Simulation summary

Compound	Space group	Case	Functional	Seebeck coefficient (1e+18 cm⁻³ doping, 300 K) [uV/K]	Seebeck coefficient (1e+19 cm⁻³ doping, 300 K) [uV/K]	Seebeck coefficient (1e+20 cm⁻³ doping, 300 K) [uV/K]
GaAuMg<sub>2</sub>Se<sub>4</sub>	I-42m	free carriers (electrons)	r2SCAN with spin–orbit coupling	-253	-94	-25